At the rMS-RPBEl level, NpPd2Si2 in I4/mmm (remark: not the ground state) shows an average volume per atom of 16.8 Å³/atom.